- Sr<sub>2</sub>Rh<sub>12</sub>Bi<sub>7</sub> (P-6, No. 174): DFT-r2SCAN avg. imaginary dielectric constant from band-to-band transitions (800–2500 nm) 37.6, volume-normalized absorption cross-section of a small spherical particle in water, averaged over λ = 700–1350 nm 5.1 μm² per μm³, volume-normalized absorption cross-section of a small spherical particle in water, averaged over λ = 400–700 nm 18.5 μm² per μm³
- C6H2F4 (P21/c): r2SCAN+D4 theoretical density 1.85 g cm⁻³, energy relative to competing phases 322 meV/atom